DFT results

## reaction Ni(CH2CHCH2)(Cp)* + H* → Ni(Cp)* + CH3CHCH2* on Al-terminated NiAl(100)
harmonic transition-state theory on RPBE//rev-vdW-DF2 results
remark: no saddle was found on the path
log10 of the forward rate constant in s⁻¹ (200 °C, per site at unit coverages): 3.6
log10 of the forward rate constant in s⁻¹ (300 °C, per site at unit coverages): 5.3
log10 of the forward rate constant in s⁻¹ (400 °C, per site at unit coverages): 6.5
log10 of the backward rate constant in s⁻¹ (300 °C, per site at unit coverages): -7.4

## clean Ir(111), ordered monolayer of the carboxylic acid C8H8O2 (R-COOH → RCOO* + ½ H2, R = benzyl)
optB88-vdW on rev-vdW-DF2 geometries results
remark: not checked against measurements; a thicker slab probably binds a little more strongly; a small difference, which magnifies errors
reaction energy per added molecule (on going from 3.93 to 4.49 per nm², negative if favourable): 0.1 eV
reaction energy per added molecule (on going from 4.49 to 5.24 per nm², negative if favourable): -0.3 eV

## decomposition of CH<sub>3</sub>OH* to CH<sub>2</sub>OH* + H* over Rh(211) in the presence of coadsorbed cyclopentadienyl (Cp) at 1.7 nm⁻², cell cross-section 1.78 nm^2
r²SCAN+rVV10//rev-vdW-DF2 results
remark: the same calculation in rev-vdW-DF2 missed its lab check on clean surfaces' barriers; the search may have missed a lower arrangement of the layer; the slab's lower magnetic state isn't used; the clean surface's cell may differ in width
energy of the transition state less that on the clean surface, both relative to the gas: 0.17 eV

## clean (110) face of GeO<sub>2</sub> in the tetragonal rutile structure, etch step NF3(g) → F (on 1 Ge) + NF2 (on 1 O) (NF3 breaking its N-F bond), supercell cross-section 1.07 nm²
r²SCAN+rVV10 results
remark: sensitive to the slab's thickness
highest occupied level of the slab (before the step, relative to vacuum): -8.28 eV
lowest unoccupied level of the slab (before the step, relative to vacuum): -6.02 eV
change in the cell's outward dipole (at the transition state, from the surface before the step): 0.51 e Å

## reaction H2O* + O* → 2 OH* on Ru/Si-terminated CsCl-type RuSi(110) precovered with 14.4 Si per nm², cell cross-section 0.97 nm^2
harmonic transition-state theory on RPBE//rev-vdW-DF2 results
remark: the surface itself rearranges
log10 of the forward rate constant in s⁻¹ (200 °C, per site at unit coverages): 3.9
log10 of the forward rate constant in s⁻¹ (300 °C, per site at unit coverages): 4.9
log10 of the forward rate constant in s⁻¹ (400 °C, per site at unit coverages): 5.5

## a-InGaZnO (In:Ga:Zn = 4:1:1), O atom (bonded to 3 In; 3.33 Å from the defect) at an O vacancy holding one H (charge -1; as H on metal; the missing O was bonded to 4 In; nearest metals In at 1.8 Å, In at 2.1 Å, In at 2.5 Å, In at 2.5 Å and Ga at 3.4 Å)
DFT (r2SCAN) results
remark: such values missed their lab check; a learned potential made the glass; it may ionize in a larger cell; metals trap two of the electrons, and in HSE06 such forms are almost never as stable as charge +1
quadrupole coupling C_Q of ¹⁷O: 5.53 MHz
field-gradient asymmetry η: 0.31

## cubic diamond (C), substitutional Ag (Ag<sub>C</sub>), charge +1, spin 1, about C3v symmetry, nucleus: C with 4 C at 1.48 to 1.56 Å, 1.48 Å from the atom with the most spin, mean of 6 alike
PBEsol on HSE06 geometries results
isotropic ¹³C hyperfine coupling a: -4.67 MHz
axial ¹³C hyperfine coupling b (A∥ = a + 2b): 0.98 MHz
net spin on the atom (in its Voronoi cell): 0.016 electrons

## clean W(110), Cl atom (in Cl3Ti; bonded to Ti) of the adsorbed product of the step TiCl4 → TiCl3* + Cl*, at a coverage of 0.88/nm²
RPBE ΔSCF on r²SCAN+rVV10 geometries results
remark: not checked against measurements; the product may have lower forms
core-level Cl 2p3/2 binding-energy shift (relative to Cl bonded to Ti in gaseous TiCl4, after adding the adsorbate-free surface's work function): -2.88 eV